{"formula": "AsAuN2V4", "sg": "P-6m2, no. 187", "case": "(11-20)-oriented surface, 4.5 Å film", "xc": "WC", "calculated bandgap energy [eV]": 0.0}
{"formula": "AlVO4", "sg": "C2/m", "case": "(001) surface, 18.1 Å film", "xc": "HSE06", "calculated bandgap energy [eV]": 3.6}
{"formula": "O4TaTi", "sg": "P2/c, no. 13", "case": "(010)-oriented surface, 16.9 Å film", "xc": "PBEsol", "calculated bandgap energy [eV]": 0.0}
{"formula": "AgAl3CoNi", "sg": "I4/mmm, no. 139", "xc": "LDA", "calculated bandgap energy [eV]": 0.0}
{"formula": "As4NiPd2PtY4", "sg": "Pm, no. 6", "xc": "LAK", "calculated bandgap energy [eV]": 0.0}
{"formula": "δ′-NTi2", "xc": "HSE06", "calculated bandgap energy [eV]": 0.0}
{"formula": "Cd2MgSe3", "sg": "P-3m1, no. 164", "case": "(10-10)-oriented surface, 6.8 Å film", "xc": "HSE06", "calculated bandgap energy [eV]": 1.6}
{"formula": "AgBiSr2", "sg": "Fm-3m, no. 225", "xc": "optB86b-vdW", "calculated bandgap energy [eV]": 0.0}
{"formula": "Fe2MnNi3", "sg": "C2/m, no. 12", "xc": "PBEsol", "remark": "doubtful", "calculated bandgap energy [eV]": 0.0}
{"formula": "Ag3La5", "sg": "P4/mmm, no. 123", "case": "(110)-oriented surface, 10.6 Å film", "xc": "HSE06", "calculated bandgap energy [eV]": 0.0}
{"formula": "AsCaLi", "sg": "Pnma, no. 62", "xc": "HISS", "calculated bandgap energy [eV]": 2.1}
{"formula": "Au2Cu", "sg": "P-62m", "case": "(10-10) surface, 6.5 Å film", "xc": "vdW-DF-C09", "calculated bandgap energy [eV]": 0.0}